DFT results

We ran HSE06 hybrid DFT on orthorhombic ZrTa2C (space group Cmmm) (-1% (001) biaxial strain) and found that its computed band gap is 0.00 eV.
When SrPbMg2O2S2 (space group P3m1) is calculated with r2SCAN+rVV10 (remark: doubtful), the hole mass (harmonic mean over directions) is 4.404 m_e.
We ran r2SCAN meta-GGA on rhombohedral CdCN2 (space group R-3m) and found that its lowest optical phonon at the zone centre (negative if imaginary) is 197.2 cm⁻¹.
When monoclinic ordered Mg0.5Hg0.25Zn0.25Te0.75S0.25 (space group Cm) is calculated with DFT (PBEsol), the formation energy is -0.63 eV per atom.